Computed values

gaseous SnMe3(NHtBu), name: (tert-butylamido)trimethyltin | G0W0@ωB97X-D3(BJ)//ωB97X-D3(BJ) (remark: not checked against measurements) | binding energy of occupied level 2, counted from the highest, with levels of like energy grouped 10.2 eV | binding energy of occupied level 3, counted from the highest, with levels of like energy grouped 10.8 eV | binding energy of occupied level 4, counted from the highest, with levels of like energy grouped 11.9 eV | binding energy of occupied level 5, counted from the highest, with levels of like energy grouped 12.9 eV | binding energy of occupied level 6, counted from the highest, with levels of like energy grouped 13.0 eV | binding energy of occupied level 7, counted from the highest, with levels of like energy grouped 13.7 eV
gaseous Mg(NH2)(OtBu), name: amido(tert-butoxo)magnesium | G0W0@ωB97X-D3(BJ)//ωB97X-D3(BJ) (remark: not checked against measurements) | binding energy of occupied level 2, counted from the highest, with levels of like energy grouped 9.5 eV | binding energy of occupied level 3, counted from the highest, with levels of like energy grouped 12.1 eV | binding energy of occupied level 4, counted from the highest, with levels of like energy grouped 12.4 eV | binding energy of occupied level 5, counted from the highest, with levels of like energy grouped 12.9 eV | binding energy of occupied level 6, counted from the highest, with levels of like energy grouped 13.1 eV | binding energy of occupied level 7, counted from the highest, with levels of like energy grouped 13.7 eV
gaseous In(iPr)3, name: triisopropylindium | G0W0@ωB97X-D3(BJ)//ωB97X-D3(BJ) (remark: not checked against measurements) | binding energy of occupied level 2, counted from the highest, with levels of like energy grouped 11.3 eV | binding energy of occupied level 3, counted from the highest, with levels of like energy grouped 11.9 eV | binding energy of occupied level 4, counted from the highest, with levels of like energy grouped 13.5 eV | binding energy of occupied level 5, counted from the highest, with levels of like energy grouped 13.8 eV | binding energy of occupied level 6, counted from the highest, with levels of like energy grouped 14.6 eV | binding energy of occupied level 7, counted from the highest, with levels of like energy grouped 15.1 eV
gaseous Ga(dmae), name: (2-dimethylaminoethoxo)gallium | G0W0@ωB97X-D3(BJ)//ωB97X-D3(BJ) (remark: not checked against measurements) | binding energy of occupied level 2, counted from the highest, with levels of like energy grouped 9.4 eV | binding energy of occupied level 3, counted from the highest, with levels of like energy grouped 9.7 eV | binding energy of occupied level 4, counted from the highest, with levels of like energy grouped 11.0 eV | binding energy of occupied level 5, counted from the highest, with levels of like energy grouped 13.0 eV | binding energy of occupied level 6, counted from the highest, with levels of like energy grouped 13.2 eV | binding energy of occupied level 7, counted from the highest, with levels of like energy grouped 13.9 eV
gaseous GaMe2(OAc), name: (acetato)dimethylgallium | G0W0@ωB97X-D3(BJ)//ωB97X-D3(BJ) (remark: not checked against measurements) | binding energy of occupied level 2, counted from the highest, with levels of like energy grouped 11.0 eV | binding energy of occupied level 3, counted from the highest, with levels of like energy grouped 11.3 eV | binding energy of occupied level 4, counted from the highest, with levels of like energy grouped 13.8 eV | binding energy of occupied level 5, counted from the highest, with levels of like energy grouped 14.0 eV | binding energy of occupied level 6, counted from the highest, with levels of like energy grouped 14.1 eV | binding energy of occupied level 7, counted from the highest, with levels of like energy grouped 14.7 eV